According to DFT-r2SCAN, Sn substituting for Al at the Σ3 (111)[1-10] symmetric tilt grain boundary in CsCl-type NiAl (substituting for Al 1.8 Å from the boundary plane, one solute atom per 0.57 nm²) (remark: not checked against measurements) has a segregation energy E_seg (zero: solute substituting in bulk NiAl, negative: bound) of -0.35 eV.